1. SiO2 (amorphous, 4.1 surface F per nm²), O atom (bonded to O and Si of the surface) of adsorbed atomic O, adsorbate coverage of 0.69 per nm²: r2SCAN ΔSCF on r2SCAN+rVV10 geometries (remark: not checked against measurements; one small patch, and a learned potential made the glass; the surface is metastable, as it has a lower form; a bond of the surface opens) initial-state term of ΔE_B(O 1s) relative to O attached to 2 H in H2O gas 2.65 eV
2. bilayer of GaSe-type Ga2SSe (Se-Ga-Ga-S from the bottom) on HfS2 in AbC BccB stacking, registry given bottom first, anions in caps, strained to a shared lattice constant a: HSE06 on r2SCAN+rVV10 geometries (remark: not checked against measurements) theoretical energy band gap 1.49 eV
3. gas-phase dissociative ionization e⁻ + GeMe3(dmp) → GeMe2(dmp)⁺ + CH3 + 2 e⁻, dmp: 3-dimethylaminopropyl: B2GP-PLYP-D3(BJ)//ωB97X-D3(BJ) (remark: not checked against measurements) 0 K thermochemical threshold energy 7.31 eV
4. (110)-oriented MgF2 surface, ligand transfer F* + Ga(CH3)3 → CH3* + GaF(CH3)2, which hands CH3 to a top Mg atom (originally bonded to 5 F), simulation cell with a 1.58 nm² cross-section parallel to the surface: RPBE//r2SCAN+rVV10 (remark: r2SCAN+rVV10 missed its lab check on barriers; a higher saddle may lie on the way; a lower path may exist; no saddle was found; the ligand ends on another atom) overall barrier including desorption (largest rise from any state to a later one) 1.65 eV
5. amorphous InZnO_x (In/Zn = 5/1), O atom (bonded to 1 In and 2 Zn; 2.88 Å from the defect) at interstitial H (charge -1; as H on metal; nearest metals Zn at 1.7 Å, In at 2.2 Å, In at 2.4 Å, Zn at 3.1 Å and In at 3.1 Å): HSE06 on r2SCAN geometries (remark: such values missed their lab check; a learned potential made the glass; usually not the lowest form at this charge; includes a lasting rearrangement of the glass) C_Q (e²qQ/h) of ¹⁷O 5.24 MHz
6. Co [Fm-3m], in shear on (111) along [1-10], other stresses relaxed: RPBE shear stress (true) at 14% applied shear strain 4.77 GPa, shear stress (true) at 17.5% applied shear strain 3.89 GPa
7. amorphous indium gallium zinc oxide with an atomic ratio of In:Ga:Zn = 1:3:6, O atom (bonded to 1 Ga and 2 Zn; to 1 In, 1 Ga and 2 Zn without the defect; 3.44 Å from the defect) at an O vacancy (charge +2; the missing O was bonded to 1 In, 1 Ga and 2 Zn; nearest metals Ga at 2.2 Å, Zn at 2.2 Å, Zn at 2.3 Å, In at 2.5 Å and Zn at 2.9 Å): HSE06 on r2SCAN geometries (remark: such values missed their lab check; a learned potential made the glass) C_Q (e²qQ/h) of ¹⁷O 5.31 MHz
8. a-InGaZnO4 terminated by OH at an areal density of 6.9 nm⁻², band of the rock of CH3 bonded to N (the 2nd highest in wavenumber of 4 such; one mode per cell) at the reacting site before the step O-H* + O-SiMe2(NMe2)* → (O)2SiMe2* + HNMe2 (earlier: SiMe2(NMe2)2 binds at O-H and loses NMe2 as HNMe2), cell covering 1.2 square nanometres: rev-vdW-DF2 (remark: such values missed their lab check in r2SCAN+rVV10; one small patch, and a learned potential made the glass) ν̃_harm 1145 cm-1
9. Ge–O bond-breaking reaction between OH⁻ and GeF3-OSi(OH)3 (germanium silicate in the cluster approximation) under aqueous conditions, 3 additional explicit water molecules, 1 M etchant, associative mechanism: LC-ωPBE-D3(BJ)/SMD//B3LYP-D4 (remark: this method missed its lab check; in ωB97M-V/SMD it lies below a neighboring minimum, so is no barrier from that side) Gibbs energy ΔG at 25 °C of transition state 2 (2 hydrogen transfers) referenced to infinitely separated reactants -63.7 kJ/mol, Gibbs free energy change at 25 °C from the separated reactants to transition state 4 (in which 2 H transfers occur) -91.2 kJ/mol, free energy of the fifth transition state (hydrogen transfer) with respect to the isolated reactants at 25 °C -96.2 kJ/mol
10. thermal ALD of TaSi2 on Si-terminated TaSi2(10-12) from TaH3Cp2, then SiH2Cl2, doses: 10 Pa for 2 s then 100 Pa for 10 s, with 5 s purges: a mean-field microkinetic model on RPBE//rev-vdW-DF2 (worse than guessing on published processes) (remark: this model missed its lab check; the model has no sink for the precursor's carbon, so any that stays limits growth; some by-products' volatility is assumed; saturation is unsure, as dense layers rebuild the surface; no growth of TaSi2; that may be false, as this functional puts deposition too far uphill) net Si deposition per ALD cycle at 400 °C 0.00 atoms/nm², net Ta deposition per ALD cycle at 400 °C 0.00 atoms/nm²
11. silicon, indium at a substitutional site adjacent to gallium at a substitutional site, total spin moment of 1 μB in the -1 charge state and 0 μB in the -2 charge state: DFT-HSE06 (remark: the pair isn't bound at some charges; such values missed their lab check) Franck–Condon relaxation energy in charge state -1 after a vertical transition from charge state -2 0.18 eV, Huang–Rhys S of the final charge state -1 after a vertical transition at the geometry of charge state -2 8.0, effective phonon frequency ħΩ for charge state -1 in the -1/-2 configuration coordinate diagram 22 meV, Franck–Condon relaxation energy in charge state -2 after a vertical transition from charge state -1 0.19 eV, Huang–Rhys S of the final charge state -2 after a vertical transition at the geometry of charge state -1 7.4, effective phonon frequency ħΩ for charge state -2 in the -1/-2 configuration coordinate diagram 25 meV
12. 4H-silicon carbide [P6_3mc], interstitial fluorine atom adjacent to the carbon self-interstitial, 4H polytype, charge -2, Cs symmetry, local vibrational mode: the only one found about its light atoms, mainly a stretch of C-C: DFT-r2SCAN (remark: further local modes may be missing) kinetic energy distribution (KED) fraction for the C atom in the defect 0.49, squared amplitude of the mode's normalized mass-weighted eigenvector on one C atom 1.44 Å from the defect's C 0.46, angle between the c axis and the displacement of the defect C atom 77 deg
13. amorphous indium gallium zinc oxide with an atomic ratio of In:Ga:Zn = 2:1:2, Zn atom (bonded to 3 O; to 4 O without the defect; 1.76 Å from the defect) at an O vacancy (charge 0; the missing O was bonded to 3 In and 1 Zn; nearest metals In at 1.7 Å, Zn at 1.8 Å, In at 2.1 Å, In at 2.6 Å and Zn at 3.5 Å): DFT-r2SCAN (remark: such values missed their lab check; a learned potential made the glass; the sign means little, as η is near 1) ⁶⁷Zn quadrupole coupling constant (C_Q) -13.9 MHz, asymmetry parameter η of the electric field gradient tensor 0.90
14. gaseous Mn(SiH3)(CO)5, name: pentacarbonyl(silyl)manganese: binary-encounter-Bethe (BEB) theory on G0W0 levels//ωB97X-D3(BJ) (remark: not checked against measurements) total ionisation cross section σ_ion for 70 eV electrons 22.3 Å², total ionisation cross section σ_ion for 100 eV electrons 22.6 Å², total ionisation cross section σ_ion for 200 eV electrons 19.2 Å², total ionisation cross section σ_ion for 500 eV electrons 12.0 Å², total ionisation cross section σ_ion for 1000 eV electrons 7.44 Å²
15. amorphous InZnO_x (In/Zn = 1/5), O atom (bonded to 4 Zn; 2.93 Å from the defect) at an O vacancy holding one H (charge +1; as H on metal; the missing O was bonded to 4 Zn; nearest metals Zn at 1.9 Å, Zn at 2.0 Å, Zn at 2.1 Å, Zn at 2.1 Å and Zn at 3.5 Å): DFT-r2SCAN (remark: not checked against measurements; a learned potential made the glass; without the cell's charged background, about 0.2 eV higher per unit of positive charge; with the core hole its sign may differ) O 1s binding energy shift without final-state effects, relative to the O average in the defect-free film 0.69 eV, defect-induced initial-state shift in the O 1s binding energy of the same atom 0.50 eV
16. CH3CH2I* → CH3CHI* + H* step on the (0001) facet of Ru precovered with 1.3 DMPD per nm², 1.59 nm² cell, dmpd: 2,4-dimethylpentadienyl: rev-vdW-DF2 (remark: this method missed its lab check on clean surfaces' barriers; only an estimate, as no saddle converged; further bonds break past the saddle) E_a from the adsorbed reactant 0.92 eV, E_a,rev (from separately adsorbed products) 0.92 eV
17. zircon-type hafnium silicate, sodium incorporated on the silicon sublattice: DFT-HSE06 (remark: a charge may not be stable; the host's gap may be too narrow) (3+/2+) CTL above the VBM 1.10 eV, (3+/2+) CTL below the CBM 6.15 eV, (2+/+) CTL above the VBM 1.25 eV, (2+/+) CTL below the CBM 5.99 eV
18. clean Al(111) surface, surface Al atom (bonded to 9 Al, and to B of the adsorbate; level with the adsorbate-free surface's top heavy atom; one of 2 alike) beside the adsorbed product of the step BH3 → BH2* + H*, adsorbate coverage of 0.91 per nm²: r2SCAN+rVV10 (remark: the product may have lower forms) minimum bond distance r_min(Al–Al) 2.80 Å, longest Al-Al bond distance 2.95 Å, Al–B bond length to the adsorbate 2.18 Å
19. single Co adatom at a close-packed step on vicinal V(110): transition-state theory on r2SCAN+rVV10 with PBEsol's prefactor (remark: this method missed its lab check on barriers; the adatom is metastable, as it's lower once it enters or rearranges the surface; the program warned about an electronic state; functionals disagree on its spin) single-path rate of adatom descent at the step via the hopping mechanism at 25 °C 3.3e-10 s⁻¹, single-path rate of adatom descent at the step via the hopping mechanism at 100 °C 8.5e-06 s⁻¹, single-path rate of adatom descent at the step via the hopping mechanism at 250 °C 0.90 s⁻¹, single-path rate of adatom descent at the step via the hopping mechanism at 400 °C 550 s⁻¹
20. surface-hydroxylated m-HfO2(-111) (2.3 OH_t and 2.3 OH_br per nm²), Hf atom (bonded to 4 O, and to 2 O of the surface) of intact adsorbed Hf(OtBu)4, adsorbate coverage of 0.57 per nm²: PBEsol ΔSCF on r2SCAN+rVV10 geometries (remark: its lab check passed, but had no case like this; less sure for a transition metal in a compound) hafnium 4f7/2 core-electron binding energy shift (ΔCEBE) from the same level in the substrate 0.02 eV
21. aqueous equilibrium [Ga(C2O4)2(H2O)2]⁻ + C2O4²⁻ ⇌ [Ga(C2O4)3]³⁻ + 2 H2O, ligand, in any protonation state: oxalate: ωB97M-V/SMD//B3LYP-D4 with 12 explicit outer waters (remark: this method missed its lab check; the method's mean absolute error on like measurements is 2.5 log units) log K for binding at 25 °C 4.7, standard Gibbs free energy change for the reaction at 25 °C -26.9 kJ/mol
22. bare Ti(0001), O atom (in C5HF4O2; bonded to C, and to 3 Ti of the surface; one of 2 alike) of reacted hexafluoroacetylacetone (enol) (split into C5HF4O2 (on Ti), 2 × F (on Ti) and H (on Ti)), coverage 0.84 per nm²: r2SCAN on r2SCAN+rVV10 geometries (remark: other products may be lower) ground-state Bader charge of O -1.29 e, Bader charge of O with the core hole (hole charge included) -0.80 e, core-hole-induced increase in the adsorbate's Bader electron count (overestimates CT) 0.51, spread of initial-state O 1s binding-energy shifts over like sites (maximum minus minimum) 0.16 eV
23. C diffusion along the coincidence interface of Mo(110) with Si-terminated 3C-SiC(111), 6:5 supercell match, relative rotation 19.5°, with the strain (2.3% and 0.2%) applied to SiC: RPBE (remark: the same calculation in r2SCAN missed its lab check; an idealized interface) energy difference between substitutional C and the most stable state of C there 0.90 eV, relative stability of the C interstitial (energy above the lowest-energy C state there) 0.00 eV
24. (-201)-oriented freestanding β-Ga2O3 (C2/m) film 6 cation layers thick, 1 oxygen each replaced by 2 chlorine on each side per 45 Å² cell, 2×1 in-plane supercell, Miller indices from a 12.2×3.0×5.8 Å cell: LDA on r2SCAN+rVV10 geometries (remark: not checked against measurements) specific surface energy (mean of both faces, relative to the crystal and free HCl and H2O at 0 K) 0.44 J m-2, energy relative to the bulk β (C2/m) phase and free HCl and H2O at 0 K 102.5 meV per cation, total-energy change per oxygen atom of the bare film replaced by 2 Cl, with uptake of HCl and release of H2O (exothermic if negative) -1.778 eV, vacuum-level difference ΔE_vac between the two sides (absolute value) 0.00 eV